First-principles data

When an O atom (bonded to 1 In and 2 Zn; 3.50 Å from the defect) at interstitial H (charge -1; as H on metal; nearest metals Zn at 1.6 Å, Zn at 1.7 Å, Zn at 2.5 Å, Zn at 2.9 Å and Zn at 3.1 Å) in low-density a-InGaZnO4 (ρ = 5.53 g/cm³) is calculated with r²SCAN (remark: not checked against measurements; a learned potential made the glass; usually not the lowest form at this charge; includes a lasting rearrangement of the glass; without the cell's charged background, about 0.2 eV higher per unit of positive charge; with the core hole its sign may differ), the initial-state O 1s binding-energy shift (relative to its element's mean in the defect-free film) is -0.35 eV and the initial-state O 1s binding-energy shift (relative to the same atom without the defect) is 0.05 eV.